(1 1 0)-oriented Co4Pt4Ni surface [I4/mmm], t_film = 11.2 Å
functional: hybrid DFT (HSE06)
electronic DOS in a window of about ±0.2 eV centered on the Fermi energy: 0.294 states/eV per atom
spin polarization around the Fermi energy: -22.29 %

(1 1 0)-oriented RhNi3Si2 surface [Pmc2_1], t_film = 9.6 Å
functional: WC
electronic DOS in a window of about ±0.2 eV centered on the Fermi energy: 0.557 states/eV per atom

Ca2LaN2 [R-3m]
functional: r2SCAN+SOC
electronic DOS in a window of about ±0.2 eV centered on the Fermi energy: 0.159 states/eV per atom

Mg2La3In4 [C2/m]
functional: DFT (r2SCAN)
electronic DOS in a window of about ±0.2 eV centered on the Fermi energy: 0.561 states/eV per atom

(10-10)-oriented Mg3RhPt2 surface [P-3m1], t_film = 11.4 Å
functional: hybrid DFT (HSE06)
electronic DOS in a window of about ±0.2 eV centered on the Fermi energy: 0.260 states/eV per atom

(1 1 0)-oriented ScPtAgIn surface [F-43m], t_film = 9.3 Å
functional: DFT-PBEsol
remark: doubtful
electronic DOS in a window of about ±0.2 eV centered on the Fermi energy: 0.554 states/eV per atom

(1 1 0)-oriented B2 ThSb surface, t_film = 10.8 Å
functional: r2SCAN+SOC
electronic DOS in a window of about ±0.2 eV centered on the Fermi energy: 0.871 states/eV per atom

Ta2RuPt [C2/m], (001) surface, 4.8 Å film
functional: BEEF-vdW
remark: doubtful
electronic DOS in a window of about ±0.2 eV centered on the Fermi energy: 1.098 states/eV per atom

MgCd2Sn2Se5 [R3m]
functional: DFT-PBEsol
electronic DOS in a window of about ±0.2 eV centered on the Fermi energy: 0.057 states/eV per atom

HfAuN, (010) thin film, thickness: approx. 10 Å, indexing: ordered cell
functional: optB88-vdW
electronic DOS in a window of about ±0.2 eV centered on the Fermi energy: 0.313 states/eV per atom

(1 0 0)-oriented WPt2Ni surface [I4/mmm], t_film = 3.8 Å
functional: DFT (LDA)
electronic DOS in a window of about ±0.2 eV centered on the Fermi energy: 1.305 states/eV per atom

(1 1 0)-oriented Ta3Mo4Cr surface [P4/mmm], t_film = 6.7 Å
functional: HSEsol
electronic DOS in a window of about ±0.2 eV centered on the Fermi energy: 0.831 states/eV per atom

Ge5Si3C2 [Imm2]
functional: DFT (r2SCAN)
electronic DOS in a window of about ±0.2 eV centered on the Fermi energy: 0.078 states/eV per atom

(0 0 1)-oriented VSnS4 surface [P2_1/c], t_film = 9.3 Å
functional: PBEsol+SOC
electronic DOS in a window of about ±0.2 eV centered on the Fermi energy: 0.376 states/eV per atom
largest local magnetic moment (spin contribution): 1.647 μ_B
largest magnitude of the atomic orbital moment μL: 0.028 μ_B

NiAg2Zn5 [I4/mmm]
functional: GAM
electronic DOS in a window of about ±0.2 eV centered on the Fermi energy: 0.286 states/eV per atom

NbSeTe [R3m]
functional: HSE06+D3(BJ)
electronic DOS in a window of about ±0.2 eV centered on the Fermi energy: 0.793 states/eV per atom
average electron speed at the Fermi level: 2.746 10⁵ m/s

La2Y3 [R-3m]
functional: vdW-DF-cx
electronic DOS in a window of about ±0.2 eV centered on the Fermi energy: 1.391 states/eV per atom

Rh2Pt [P-3m1]
functional: DFT-PBEsol
electronic DOS in a window of about ±0.2 eV centered on the Fermi energy: 1.548 states/eV per atom
average electron speed at the Fermi level: 4.228 10⁵ m/s

(0 1 0)-oriented CuZn3Ga surface [Cmcm], t_film = 23.0 Å
functional: optPBE-vdW
electronic DOS in a window of about ±0.2 eV centered on the Fermi energy: 0.286 states/eV per atom

Au3Sb2 [Pbam]
functional: HISS+SOC
remark: doubtful
electronic DOS in a window of about ±0.2 eV centered on the Fermi energy: 0.272 states/eV per atom

(1 0 1)-oriented Hf3RuCu2 surface [P4/mmm], t_film = 9.1 Å
functional: optB88-vdW
electronic DOS in a window of about ±0.2 eV centered on the Fermi energy: 1.028 states/eV per atom

Nb4Ru5Zn [P4/mmm], (101) surface, 12.3 Å film
functional: DFT (LDA)
electronic DOS in a window of about ±0.2 eV centered on the Fermi energy: 0.610 states/eV per atom

(1 1 0)-oriented TiRhCoSn surface [F-43m], t_film = 4.4 Å
functional: rVV10
remark: not the ground state
electronic DOS in a window of about ±0.2 eV centered on the Fermi energy: 0.952 states/eV per atom
largest local magnetic moment (spin contribution): 0.000 μ_B

(0 1 0)-oriented Pt5PdGe2Si surface [Amm2], t_film = 22.8 Å
functional: DFT-PBEsol
electronic DOS in a window of about ±0.2 eV centered on the Fermi energy: 0.252 states/eV per atom